Calculated properties

r²SCAN with HSE06 band edges gives a Sb substitutional in hexagonal-diamond germanium (in the growth that favours it most) (remark: further charges may be stable) a formation energy with Fermi level at valence band top (charge +1) of 0.60 eV, a formation energy with Fermi level at valence band top (charge 0) of 0.98 eV and a formation energy with Fermi level at valence band top (charge -1) of 2.10 eV. r2SCAN meta-GGA gives a dilute solid solution of indium in V8N (P42/mnm, #136) (remark: it replaces V) a heat of solution at saturation of 0.81 eV and a change of volume of 6.8 Å³ per solute atom. r2SCAN meta-GGA predicts that the (110) surface of beta-Zr (Im-3m) (ending in Zr over Zr) has a surface energy of 1.56 J/m². Experimentally, Zr (α (hcp), P63/mmc) has a mean surface energy of 1.9 J/m². r²SCAN+rVV10 predicts that SrSn2I6 (C2/m) has a computed band gap of 2.44 eV.